tetragonal CdGeN2 in I-42d, #122, n-type carriers
functional: HSE06+SOC
thermoelectric power at 600 K and a carrier density of 1e+18 cm⁻³: -362 μV K⁻¹
thermoelectric power at 600 K and a carrier density of 1e+19 cm⁻³: -177 μV K⁻¹
thermoelectric power at 600 K and a carrier density of 1e+20 cm⁻³: -55 μV K⁻¹

triclinic Nb2MoO8 in P1, #1, n-type carriers
functional: HSE06+SOC
thermoelectric power at 600 K and a carrier density of 1e+18 cm⁻³: -630 μV K⁻¹
thermoelectric power at 600 K and a carrier density of 1e+19 cm⁻³: -433 μV K⁻¹
thermoelectric power at 600 K and a carrier density of 1e+20 cm⁻³: -244 μV K⁻¹
thermoelectric power at 600 K and a carrier density of 1e+21 cm⁻³: -117 μV K⁻¹

monoclinic C7H2Ag2O6 in C2/c, #15, n-type carriers
functional: HSE06+SOC
remark: The electrons are so heavy that they may hop rather than move in bands, which the calculation assumes
thermoelectric power at 600 K and a carrier density of 1e+18 cm⁻³: -812 μV K⁻¹
thermoelectric power at 600 K and a carrier density of 1e+19 cm⁻³: -614 μV K⁻¹
thermoelectric power at 600 K and a carrier density of 1e+20 cm⁻³: -415 μV K⁻¹
thermoelectric power at 600 K and a carrier density of 1e+21 cm⁻³: -213 μV K⁻¹

TiO2-II, n-type carriers
functional: r²SCAN+SOC
thermoelectric power at 600 K and a carrier density of 1e+18 cm⁻³: -873 μV K⁻¹
thermoelectric power at 600 K and a carrier density of 1e+19 cm⁻³: -674 μV K⁻¹
thermoelectric power at 600 K and a carrier density of 1e+20 cm⁻³: -476 μV K⁻¹
thermoelectric power at 600 K and a carrier density of 1e+21 cm⁻³: -281 μV K⁻¹

triclinic Ag2CuPO4 in P1, #1, hole carriers
functional: r²SCAN+SOC
remark: The undoped crystal's own electrons and holes change the coefficient by 10 μV/K or more up to 10¹⁹ per cm³ at 600 K and up to 10²⁰ at 900 K, and the second set's often at heavier doping and lower temperature too. Those values, of which some even have their sign reversed, hang on the gap, and on giving electrons and holes the same relaxation time. r2SCAN usually makes a gap too narrow. HSE06 gives these bands a gap of 1.60 eV
thermoelectric power at 600 K and a carrier density of 1e+18 cm⁻³: 243 μV K⁻¹
thermoelectric power at 600 K and a carrier density of 1e+19 cm⁻³: 552 μV K⁻¹
thermoelectric power at 600 K and a carrier density of 1e+20 cm⁻³: 364 μV K⁻¹
thermoelectric power at 600 K and a carrier density of 1e+21 cm⁻³: 176 μV K⁻¹

tetragonal Ba3SnO5 in I4/mcm, #140, n-type carriers
functional: r²SCAN+SOC
thermoelectric power at 600 K and a carrier density of 1e+18 cm⁻³: -488 μV K⁻¹
thermoelectric power at 600 K and a carrier density of 1e+19 cm⁻³: -293 μV K⁻¹
thermoelectric power at 600 K and a carrier density of 1e+20 cm⁻³: -122 μV K⁻¹

monoclinic Ba3SnP3 in P2_1/c, #14, hole carriers
functional: HSE06+SOC
thermoelectric power at 600 K and a carrier density of 1e+18 cm⁻³: 592 μV K⁻¹
thermoelectric power at 600 K and a carrier density of 1e+19 cm⁻³: 394 μV K⁻¹
thermoelectric power at 600 K and a carrier density of 1e+20 cm⁻³: 205 μV K⁻¹
thermoelectric power at 600 K and a carrier density of 1e+21 cm⁻³: 50 μV K⁻¹

MgCdS2 in P-4m2, electrons
functional: r²SCAN+SOC
thermoelectric power at 600 K and a carrier density of 1e+18 cm⁻³: -399 μV K⁻¹
thermoelectric power at 600 K and a carrier density of 1e+19 cm⁻³: -209 μV K⁻¹
thermoelectric power at 600 K and a carrier density of 1e+20 cm⁻³: -69 μV K⁻¹